Crystal  Symmetry  System  Theory  Mean atomic volume [Å³/atom]
Bi2CaO6  P-31m  +0.5% (10-10) biaxial strain  DFT-r2SCAN  14.9
SeTe2  P6_3mc  relaxed from Cmc2_1  r²SCAN+D3(BJ)  30.3